Calculated properties

Crystal; Symmetry; Theory; Result
CsRb₃Ag₂Sb₂; Pm, No. 6; r2SCAN+rVV10; "electron effective mass along b 0.26 mₑ; electron effective mass me* at 16° from a 0.53 mₑ; electron effective mass along a direction 16° from the reciprocal axis c* 0.68 mₑ"
barium trisulfide; P4̄2₁m, No. 113; r2SCAN+rVV10; "mh* (ab plane) 1.6 mₑ; c-axis hole mass mh,c 1.4 mₑ"
Mg₅Cu₆Al; Immm, No. 71; r²SCAN; "CIELAB lightness L* 90; a* (CIELAB colour) -5; CIELAB b* -3; chroma in the CIE L*a*b* colour space 6"
Ba2LaIr; R3m; r²SCAN; "resistivity–mean free path product along the worst axis 55.1 ×10⁻¹⁶ Ω m²; transport spin polarisation 17 %"
VRuIr₂; P4/mmm, No. 123; r²SCAN; "shear modulus 197 GPa; Young modulus 493 GPa; Poisson's coefficient ν 0.25; density 16.3 g/cc; bulk modulus 334 GPa; A^U 0.77"
Ta₃V₈Al; R3m, No. 160; r²SCAN; "ωp 2.62 eV; root mean square (RMS) electron velocity on the Fermi surface 1.91 ×10⁵ m/s; product of resistivity and mean free path 14.8 ×10⁻¹⁶ Ω m²; ωp,min 2.38 eV; largest principal value of ωp 2.73 eV; product of bulk resistivity and mean free path (ρ0λ) along the optimal axis 13.6 ×10⁻¹⁶ Ω m²"
TiAu₃Zn; C2/m, No. 12; r²SCAN; "resistivity–mean free path product along the worst axis 26.3 ×10⁻¹⁶ Ω m²; transport spin polarisation -9 %"
CrMnPd₆; P4/mmm, No. 123; r²SCAN; "logarithmic volume derivative of the magnetic moment 0.46; bulk modulus 164 GPa"
CaMnP4O12; C2/c; HSE; theoretical band gap 6.00 eV
Na2MgCl4; Pbam; r²SCAN; average electron effective mass 0.41 mₑ
Ba₂ScSb₂; Ibam, No. 72; r2SCAN+rVV10; "Ba-site Vzz 3.01 ×10²¹ V/m²; EFG asymmetry (Ba) 0.87; magnitude of the Ba quadrupole coupling constant 17.2 MHz; highest NQR transition frequency for Ba 9.61 MHz; Sc-site Vzz -2.90 ×10²¹ V/m²; EFG asymmetry (Sc) 0.29"
Ni₂Cu₇Zn₃; I4/mmm, No. 139; r²SCAN; E_f -0.08 eV atom⁻¹
Ti₃NbMn; C2/m, No. 12; r²SCAN; "second-order elastic constant C44 44.9 GPa; second-order elastic constant C55 52.1 GPa; second-order elastic constant C66 35.5 GPa; second-order elastic constant C15 0.3 GPa; second-order elastic constant C25 -0.4 GPa; second-order elastic constant C35 7.3 GPa"
Sc4PdC2; Cmcm; r²SCAN; DOS at the Fermi level 0.64 per eV per atom
Mg₆AgZn; I4/mmm, No. 139; r²SCAN; "unscreened plasma energy of the conduction electrons 7.08 eV; lowest principal unscreened plasma frequency 6.84 eV; position of the lowest plasmon resonance 10.73 eV; −ε′/ε″ (633 nm) 2.0; solar absorptance at zero transmittance 14 %; visible transmittance T_vis at a film thickness of 10 nm 19 %"
Hf₂TiNi₃; Pmmn, No. 59; r²SCAN; "first-neighbor distance r(Ti–Ni) 2.44 Å; first-neighbor distance r(Hf–Ni) 2.64 Å"